Simulation summary

Formula	Space group	Case	Theory	Remark	Result
MoSi₅C₆	P3m1	-	DFT (PBEsol)	-	lowest optical phonon at the zone centre (negative if imaginary) 86.75 cm⁻¹
ScZrSi₂Sb₂	P4mm	-	hybrid DFT (HSE06)	-	lowest optical phonon at the zone centre (negative if imaginary) 97.04 cm⁻¹
InGa2B2Sb5	R3m	-	DFT (r2SCAN)	-	lowest optical phonon at the zone centre (negative if imaginary) 31.42 cm⁻¹
H₅NBr₂	Imm2	-	r²SCAN+D3(BJ)	-	lowest optical phonon at the zone centre (negative if imaginary) 62.70 cm⁻¹
TiPd2Cu	I4/mmm	-	hybrid DFT (HSE06)	-	lowest optical phonon at the zone centre (negative if imaginary) 133.6 cm⁻¹
NaLiSrBr₄	Cm	at 1 GPa	hybrid DFT (HSE06)	-	lowest optical phonon at the zone centre (negative if imaginary) 31.23 cm⁻¹
Hf₂Zr₂Al₃	P6/mmm	-	DFT (PBEsol)	-	lowest optical phonon at the zone centre (negative if imaginary) 97.62 cm⁻¹; resistivity from phonons at 300 K (in the basal plane) 33.78 μΩ cm; resistivity from phonons at 300 K (along c) 21.03 μΩ cm; electron-phonon coupling constant λ 0.332; electrons' mean free path at 300 K 6.201 nm
lithium hexafluorotantalate (LiTaF₆)	C2/m	on the lattice of LiVF6	DFT (r2SCAN)	-	lowest optical phonon at the zone centre (negative if imaginary) -66.76 cm⁻¹; mean electronic relative permittivity 2.178; long-wavelength refractive index (mean over directions) 1.476
Bi2O2Se	I4/mmm	+3% biaxial strain in the (100) plane	hybrid DFT (HSE06)	-	lowest optical phonon at the zone centre (negative if imaginary) -58.49 cm⁻¹
In₆N₃PAs₂	P31m	at 4 GPa	DFT (r2SCAN)	-	lowest optical phonon at the zone centre (negative if imaginary) 49.04 cm⁻¹
VPd₂Au	P4/mmm	+1.5% uniaxial strain along [100]	hybrid DFT (HSE06)	-	lowest optical phonon at the zone centre (negative if imaginary) 75.34 cm⁻¹
K2HgSnSe4	I-42m	-	DFT (r2SCAN)	-	lowest optical phonon at the zone centre (negative if imaginary) 35.97 cm⁻¹
InAl3N2As2	P3m1	-	DFT (PBEsol)	-	lowest optical phonon at the zone centre (negative if imaginary) 47.34 cm⁻¹
CoNi₇	Fm3̄m	-	HSE12	doubtful	lowest optical phonon at the zone centre (negative if imaginary) 157.2 cm⁻¹
ZnRhCuSi	F4̄3m	-	DFT (PBEsol)	-	lowest optical phonon at the zone centre (negative if imaginary) 138.9 cm⁻¹
AgAl₇	Fm3̄m	-	DFT (PBEsol)	-	lowest optical phonon at the zone centre (negative if imaginary) 80.24 cm⁻¹; electron-phonon coupling constant λ 0.423; electrons' mean free path at 300 K 12.72 nm
Ba₄As₂HBr	R3̄m	+3% biaxial strain in the (0001) plane	SevenNet-0 (machine-learned potential)	-	lowest optical phonon at the zone centre (negative if imaginary) 33.41 cm⁻¹
TiWSe₂Te₂	P3m1	on the lattice of NbWSe2Te2	r²SCAN+rVV10	-	lowest optical phonon at the zone centre (negative if imaginary) 21.10 cm⁻¹
delafossite CuInO2	R-3m	-1.5% uniaxial strain along [11-20]	MACE-MPA-0 (machine-learned potential)	-	lowest optical phonon at the zone centre (negative if imaginary) 111.7 cm⁻¹
Y₂SnMoO₈	I4̄	-	hybrid DFT (HSE06)	-	lowest optical phonon at the zone centre (negative if imaginary) 111.4 cm⁻¹
ZnCdO2	P4/mmm	+3.6% uniaxial strain along [001]	hybrid DFT (HSE06)	-	lowest optical phonon at the zone centre (negative if imaginary) -181.6 cm⁻¹
copper zinc tin sulfide (Cu₂ZnSnS₄)	P4̄2m	-2.4% biaxial strain in the (001) plane	DFT (PBEsol)	-	lowest optical phonon at the zone centre (negative if imaginary) 64.24 cm⁻¹
K₂CaHfS₄	P2/m	-	optB86b-vdW	-	lowest optical phonon at the zone centre (negative if imaginary) 66.08 cm⁻¹
Ba2CdBi2	Cmc21	-	DFT (PBEsol)	-	lowest optical phonon at the zone centre (negative if imaginary) 38.95 cm⁻¹
Hf₂Mo	Cmcm	-1% uniaxial strain along [010]	DFT (r2SCAN)	-	lowest optical phonon at the zone centre (negative if imaginary) 68.84 cm⁻¹
P₂O₂Se	I4/mmm	-	DFT (r2SCAN)	-	lowest optical phonon at the zone centre (negative if imaginary) -454.4 cm⁻¹
InGaSe2I2	Cm	+1.5% biaxial strain in the (010) plane	DFT-LDA	-	lowest optical phonon at the zone centre (negative if imaginary) 23.14 cm⁻¹
NbTi₅C₆	P3̄m1	-	PET-OMat-S (machine-learned potential)	-	lowest optical phonon at the zone centre (negative if imaginary) 106.9 cm⁻¹
CoNi₂	I4/mmm	-	DFT (PBEsol)	-	lowest optical phonon at the zone centre (negative if imaginary) 192.6 cm⁻¹
ZnAlBO₄	I4̄	+1.6% biaxial strain in the (001) plane	DFT (r2SCAN)	-	lowest optical phonon at the zone centre (negative if imaginary) 178.7 cm⁻¹; mean electronic relative permittivity 2.986; long-wavelength refractive index (mean over directions) 1.728; birefringence (extraordinary less ordinary index) -0.014
Zn2Hg2SSeTe2	Cmm2	-	DFT (PBEsol)	-	lowest optical phonon at the zone centre (negative if imaginary) 22.85 cm⁻¹
Hf₂SnSSe₅	P3m1	-	HSE06+D3(BJ)	-	lowest optical phonon at the zone centre (negative if imaginary) 22.55 cm⁻¹